{"compound": "TaMo3Se2S6", "space_group": "No. 25", "method": "r2SCAN+rVV10", "heat of formation [eV/atom]": -0.98}